Relaxed structures from a DFT study of interstitial C at the asymmetric 35.4° grain boundary (1 -4 1)/(-11 -4 5) (Σ27) in fcc Ir

They can include metastable forms and reference structures, such as a clean host or a free molecule. Learned potentials proposed many of the starting structures, and made any amorphous part.

The boundary with its guests taken out again (Ir198), relaxed in r2SCAN:
198
Lattice="8.1564 0 0.0091 2.7188 11.5349 0.0076 0.4179 -1.358 30.6775" pbc="T T T"
Ir 10.22 9.292 0.25
Ir 4.759 9.307 0.274
Ir 7.482 9.307 0.263
Ir 6.118 4.789 0.619
Ir 3.405 4.806 0.673
Ir 8.826 4.811 0.665
Ir 2.02 0.312 1.109
Ir 4.753 0.328 1.129
Ir 7.481 0.321 1.152
Ir 3.408 7.395 1.64
Ir 6.118 7.368 1.625
Ir 8.834 7.389 1.591
Ir 2.026 2.864 2.007
Ir 4.769 2.864 1.985
Ir 7.452 2.865 1.981
Ir 6.098 9.924 2.523
Ir 8.879 9.91 2.498
Ir 3.426 9.955 2.558
Ir 2.012 5.433 2.904
Ir 4.784 5.445 2.917
Ir 7.468 5.457 2.912
Ir 3.343 0.949 3.383
Ir 6.129 0.958 3.395
Ir 0.689 0.956 3.465
Ir 2.03 8.001 3.9
Ir 7.486 8.024 3.908
Ir 4.776 8.029 3.973
Ir 3.425 3.518 4.183
Ir 8.75 3.514 4.194
Ir 6.111 3.514 4.276
Ir 7.495 10.593 4.62
Ir 10.229 10.595 4.778
Ir 4.742 10.659 4.946
Ir 3.401 6.081 5.046
Ir 8.827 6.084 5.177
Ir 6.157 6.11 5.275
Ir 4.711 1.656 5.515
Ir 7.478 1.647 5.664
Ir 1.951 3.917 6.226
Ir 6.105 8.621 6.236
Ir 3.203 8.475 6.279
Ir 4.846 4.123 6.546
Ir 7.469 4.193 6.526
Ir 8.772 9.678 6.684
Ir 1.816 1.345 6.791
Ir 6.68 11.192 6.923
Ir 9.07 7.303 7.433
Ir 3.112 5.851 7.502
Ir 4.475 10.276 7.726
Ir 7.681 0.247 7.824
Ir 5.425 1.784 8.005
Ir 6.761 6.277 8.23
Ir 3.14 3.227 8.324
Ir 9.055 4.808 8.46
Ir 4.586 7.779 8.565
Ir 10.408 9.253 8.744
Ir 8.167 10.752 8.964
Ir 3.155 0.728 9.122
Ir 0.884 2.159 9.211
Ir 6.804 3.729 9.276
Ir 4.561 5.204 9.516
Ir 2.239 6.74 9.735
Ir 8.101 8.181 9.795
Ir 5.899 9.679 9.994
Ir 0.895 -0.373 10.105
Ir 6.797 1.167 10.239
Ir 4.567 2.638 10.464
Ir 2.263 4.127 10.635
Ir 8.145 5.653 10.765
Ir 5.907 7.115 10.84
Ir 3.63 8.613 11.027
Ir 9.509 10.107 11.188
Ir 4.537 0.072 11.347
Ir 2.254 1.563 11.512
Ir 8.139 3.06 11.606
Ir 5.897 4.568 11.774
Ir 3.63 6.057 11.932
Ir 9.5 7.567 12.118
Ir 7.244 9.05 12.237
Ir 4.983 10.542 12.389
Ir 8.151 0.494 12.539
Ir 5.909 1.995 12.699
Ir 3.634 3.487 12.852
Ir 9.506 4.988 12.996
Ir 7.246 6.489 13.161
Ir 4.99 7.974 13.284
Ir 2.724 9.473 13.446
Ir 5.896 -0.567 13.609
Ir 3.618 0.934 13.753
Ir 1.34 2.43 13.894
Ir 7.257 3.923 14.074
Ir 4.99 5.407 14.196
Ir 2.711 6.914 14.336
Ir 8.609 8.412 14.526
Ir 6.344 9.9 14.664
Ir 1.358 -0.144 14.794
Ir 7.25 1.363 14.972
Ir 4.99 2.846 15.111
Ir 2.717 4.341 15.251
Ir 8.611 5.848 15.427
Ir 6.337 7.342 15.566
Ir 4.077 8.826 15.706
Ir 9.969 10.333 15.884
Ir 4.983 0.289 16.014
Ir 2.718 1.777 16.152
Ir 8.616 3.275 16.342
Ir 6.337 4.782 16.481
Ir 4.071 6.265 16.603
Ir 9.987 7.759 16.784
Ir 7.709 9.255 16.925
Ir 5.432 10.756 17.069
Ir 8.603 0.716 17.232
Ir 6.337 2.215 17.394
Ir 4.081 3.7 17.517
Ir 1.821 5.201 17.682
Ir 7.693 6.702 17.825
Ir 5.418 8.193 17.979
Ir 3.176 9.695 18.139
Ir 6.344 -0.353 18.289
Ir 4.083 1.139 18.441
Ir 1.827 2.621 18.559
Ir 7.698 4.132 18.745
Ir 5.43 5.621 18.903
Ir 3.188 7.129 19.072
Ir 9.074 8.626 19.166
Ir 6.79 10.116 19.331
Ir 1.818 0.082 19.49
Ir 7.697 1.576 19.65
Ir 5.421 3.074 19.838
Ir 3.182 4.535 19.912
Ir 9.064 6.062 20.043
Ir 6.76 7.551 20.214
Ir 4.53 9.022 20.439
Ir 10.433 10.562 20.572
Ir 5.428 0.51 20.684
Ir 3.226 2.008 20.882
Ir 9.088 3.449 20.943
Ir 6.766 4.985 21.162
Ir 4.523 6.46 21.402
Ir 10.443 8.03 21.467
Ir 8.172 9.461 21.555
Ir 3.16 -0.563 21.713
Ir 0.919 0.936 21.933
Ir 6.741 2.41 22.113
Ir 2.272 5.381 22.217
Ir 4.566 3.912 22.448
Ir 8.188 6.962 22.354
Ir 5.902 8.405 22.673
Ir 3.646 9.942 22.854
Ir 6.852 -0.087 22.951
Ir 2.258 2.886 23.245
Ir 8.215 4.338 23.176
Ir 4.648 -1.003 23.755
Ir 9.511 8.843 23.887
Ir 2.556 0.511 23.993
Ir 6.481 6.066 24.132
Ir 3.858 5.996 24.151
Ir 5.223 1.568 24.442
Ir 8.124 1.714 24.399
Ir 9.376 6.272 24.452
Ir 3.849 8.542 25.014
Ir 6.616 8.533 25.162
Ir 5.17 4.079 25.403
Ir 2.5 4.105 25.5
Ir 7.926 4.108 25.632
Ir 6.585 -0.47 25.731
Ir 1.098 -0.406 25.9
Ir 3.833 -0.404 26.058
Ir 5.217 6.675 26.401
Ir 2.577 6.675 26.484
Ir 7.903 6.671 26.494
Ir 6.551 2.16 26.705
Ir 3.841 2.165 26.77
Ir 9.297 2.187 26.777
Ir 10.638 9.233 27.212
Ir 5.198 9.231 27.283
Ir 7.985 9.24 27.294
Ir 3.859 4.732 27.765
Ir 6.543 4.744 27.76
Ir 9.315 4.755 27.773
Ir 7.901 0.234 28.12
Ir 2.448 0.279 28.18
Ir 5.229 0.265 28.155
Ir 3.876 7.323 28.697
Ir 6.558 7.325 28.693
Ir 9.301 7.325 28.671
Ir 7.919 2.794 29.037
Ir 2.493 2.8 29.087
Ir 5.209 2.82 29.052
Ir 3.846 9.868 29.526
Ir 6.574 9.861 29.548
Ir 9.307 9.877 29.568
Ir 2.502 5.378 30.013
Ir 7.923 5.383 30.005
Ir 5.209 5.4 30.059
Ir 1.107 0.896 30.428
Ir 3.845 0.882 30.414
Ir 6.569 0.882 30.403
